crystal & space group & system & method & calculated HOMO-LUMO energy gap ΔE$_{HL}$ [eV] \\
\hline
Ga$_4$AlAsSb$_4$ & #8 & neutral vacancy on the gallium sublattice (site 2 of 4), 30-atom cell & PBEsol & 0.000 \\
Zn$_8$S$_5$SeTe$_2$ & #156 & neutral sulfur antisite on the tellurium site (site 1 of 2), 64-atom cell & PBEsol+D3(BJ) & 0.132 \\
ZrSn3S8 & P3m1 & Nb substituting for Sn (site 1 of 3), 1 in 9 & N12-SX & 0.000 \\
Sn$_4$Ge$_2$S$_3$Te$_3$ & #6 & - & LDA & 0.195 \\